compound; system; method; remark; result
neon–gold neutral-atom pair in isolation; state: lowest found, energy reference: free atoms; scalar-relativistic r2SCAN; not checked against measurements; "potential energy of interaction with the atoms 2 Å apart 1.174 eV; potential energy of interaction with the atoms 2.2 Å apart 0.542 eV; potential energy of interaction with the atoms 2.4 Å apart 0.243 eV; potential energy of interaction with the atoms 2.6 Å apart 0.098 eV; potential energy of interaction with the atoms 2.8 Å apart 0.029 eV"
calcium–nickel neutral-atom pair in isolation; state: lowest found, energy reference: free atoms; scalar-relativistic Hartree-Fock; not checked against measurements; "potential energy of interaction with the atoms 0.5 Å apart 1053.2 eV; potential energy of interaction with the atoms 0.6 Å apart 550.0 eV; potential energy of interaction with the atoms 0.7 Å apart 299.2 eV; potential energy of interaction with the atoms 0.8 Å apart 173.8 eV; potential energy of interaction with the atoms 0.9 Å apart 107.1 eV; potential energy of interaction with the atoms 1 Å apart 68.50 eV"
scandium–osmium neutral-atom pair in isolation; state: lowest found, energy reference: free atoms; scalar-relativistic r2SCAN; "not checked against measurements; lacks spin-orbit coupling, which matters here"; "potential energy of interaction with the atoms 1 Å apart 129.8 eV; potential energy of interaction with the atoms 1.1 Å apart 76.87 eV; potential energy of interaction with the atoms 1.2 Å apart 44.39 eV; potential energy of interaction with the atoms 1.3 Å apart 24.18 eV; potential energy of interaction with the atoms 1.4 Å apart 11.74 eV; potential energy of interaction with the atoms 1.5 Å apart 4.332 eV"
hydrogen–indium neutral-atom pair in isolation; state: lowest found, energy reference: free atoms; scalar-relativistic Hartree-Fock; not checked against measurements; "potential energy of interaction with the atoms 0.05 Å apart 9181.5 eV; potential energy of interaction with the atoms 0.07 Å apart 5733.8 eV; potential energy of interaction with the atoms 0.1 Å apart 3333.4 eV; potential energy of interaction with the atoms 0.125 Å apart 2303.3 eV; potential energy of interaction with the atoms 0.15 Å apart 1675.6 eV; potential energy of interaction with the atoms 0.2 Å apart 994.2 eV"
silicon–tin neutral-atom pair in isolation; state: lowest found, energy reference: free atoms; scalar-relativistic CCSD(T); not checked against measurements; potential energy of interaction with the atoms 2.2 Å apart -2.147 eV
fluorine–vanadium neutral-atom pair in isolation; state: lowest found, energy reference: free atoms; scalar-relativistic PBE0; not checked against measurements; potential energy of interaction with the atoms 1.5 Å apart -4.076 eV
ruthenium–silver neutral-atom pair in isolation; state: lowest found, energy reference: free atoms; scalar-relativistic MP2; not checked against measurements; "potential energy of interaction with the atoms 1 Å apart 207.3 eV; potential energy of interaction with the atoms 1.1 Å apart 131.0 eV; potential energy of interaction with the atoms 1.2 Å apart 83.96 eV; potential energy of interaction with the atoms 1.3 Å apart 53.94 eV; potential energy of interaction with the atoms 1.4 Å apart 34.49 eV; potential energy of interaction with the atoms 1.5 Å apart 21.91 eV"
arsenic–rhodium neutral-atom pair in isolation; state: lowest found, energy reference: free atoms; scalar-relativistic MP2; "not checked against measurements; far from CCSD(T), as second order isn't enough"; "potential energy of interaction with the atoms 1.5 Å apart 9.673 eV; potential energy of interaction with the atoms 1.6 Å apart 3.479 eV; potential energy of interaction with the atoms 1.8 Å apart -2.608 eV; potential energy of interaction with the atoms 2 Å apart -4.487 eV"
an isolated pair of neutral He and Re atoms; lowest electronic state found, relative to the separate atoms; scalar-relativistic r2SCAN; not checked against measurements; "potential energy of interaction with the atoms 0.1 Å apart 9246.4 eV; potential energy of interaction with the atoms 0.125 Å apart 6319.8 eV; potential energy of interaction with the atoms 0.15 Å apart 4515.1 eV; potential energy of interaction with the atoms 0.2 Å apart 2501.7 eV; potential energy of interaction with the atoms 0.25 Å apart 1518.6 eV; potential energy of interaction with the atoms 0.3 Å apart 992.5 eV"
an isolated pair of neutral Li and Os atoms; lowest electronic state found, relative to the separate atoms; scalar-relativistic ωB97M-V; "not checked against measurements; lacks spin-orbit coupling, which matters here"; "potential energy of interaction with the atoms 0.7 Å apart 121.8 eV; potential energy of interaction with the atoms 0.8 Å apart 73.34 eV; potential energy of interaction with the atoms 0.9 Å apart 44.55 eV; potential energy of interaction with the atoms 1 Å apart 27.25 eV; potential energy of interaction with the atoms 1.1 Å apart 16.92 eV; potential energy of interaction with the atoms 1.2 Å apart 10.82 eV"
zinc–tungsten neutral-atom pair in isolation; state: lowest found, energy reference: free atoms; scalar-relativistic PBE0; "not checked against measurements; lacks spin-orbit coupling, which matters here"; "potential energy of interaction with the atoms 1.6 Å apart 12.60 eV; potential energy of interaction with the atoms 1.8 Å apart 5.343 eV; potential energy of interaction with the atoms 2 Å apart 1.849 eV; potential energy of interaction with the atoms 2.2 Å apart 0.257 eV; potential energy of interaction with the atoms 2.4 Å apart -0.391 eV"
lithium–technetium neutral-atom pair in isolation; state: lowest found, energy reference: free atoms; scalar-relativistic r2SCAN; "not checked against measurements; r2SCAN's free Tc atom has a configuration that isn't the lowest in CCSD(T)"; "potential energy of interaction with the atoms 0.6 Å apart 170.4 eV; potential energy of interaction with the atoms 0.7 Å apart 102.7 eV; potential energy of interaction with the atoms 0.8 Å apart 63.55 eV; potential energy of interaction with the atoms 0.9 Å apart 39.54 eV; potential energy of interaction with the atoms 1 Å apart 24.59 eV; potential energy of interaction with the atoms 1.1 Å apart 15.38 eV"